Simulation summary

DFT (PBEsol) run on interstitial O at the metastable form of the coincidence interface of RuAl(110) with O-terminated α-quartz SiO2(0001), one solute atom per 1.26 nm², matched at 10:6 surface cells, rotated by 0°, SiO2 strained by 1.1% and -1% (remark: not checked against measurements; an idealized interface, with no sites tried inside the SiO2; the partner has distorted; the clean interface may be only metastable; the interface was relaxed in a higher electronic state) finished: interstitial segregation energy from bulk RuAl at the lowest-energy segregation site (negative if exothermic) = -2.71 eV
RPBE run on interstitial N at the Σ5 (310)[001] symmetric tilt grain boundary in CsCl-type RuAl, one solute atom per 0.84 nm² (remark: not checked against measurements) finished: interstitial segregation energy from bulk RuAl at the lowest-energy segregation site (negative if exothermic) = -0.72 eV